We ran PBEsol on TiTbGe [I4/mmm] and found that its phonon-limited resistivity at 300 K is 75.0 μΩ cm.